Within PET-OMAD-S (machine-learned potential), a t-zirconium(IV) oxide(100) slab (7.2 Å thin film) is found to have a surface energy of 1.1 J/m2. Measurements on ZrO2 (tetragonal, P42/nmc) find a mean surface energy of 0.9 J/m² (nanostructure, surface enthalpy, nanocrystalline samples, area from XRD crystallite size, oxide melt solution calorimetry).
Within PBEsol, a CrSn2(0001) slab (space group P6_222, #180) (9.9 Å thin film) is found to have a work function of 4.2 eV.
Within PBE+D3(BJ), a freestanding sheet of AlCl3 (aluminium trichloride) (space group C2/m, #12) (3 monolayers) is found to have a mean electron mass of 1.22 m_e.
The (100) surface plane of SmOCl (samarium oxide chloride) (space group P4/nmm, #129) (3.9 Å thin film) was studied in r²SCAN (remark: doubtful: differences from other cells or methods may come from unequal k-meshes, smearings or other settings), where its largest spin moment on one atom equals 4.903 μB.
a BaSn(100) slab (space group Cmcm, #63) (8.1 Å thin film) was studied in PBE, where its surface energy equals 0.7 J/m2.
Within PBEsol0, thallium incorporated on the zinc sublattice (site 1 of 3) in Zn3InAlO6 (space group R3m, #160) (1/12 substitution) is found to have a calculated widest gap near the Fermi level of 1.823 eV and a calculated gap between filled and empty levels of 0.000 eV.
Within SevenNet-l3i5 (machine-learned potential), a collapsed tetragonal calcium iron arsenide(101) slab (space group I4/mmm, #139) (7.3 Å thin film) is found to have a surface energy of 0.9 J/m2.
Within PBE, the (11-20) surface of CaEu (space group P-6m2) (7.8 Å film) is found to have a mean distance to the nearest neighbour of 3.826 Å, a distance between the film's outermost nuclei of 6.118 Å and a shortest distance between two atoms of 3.766 Å.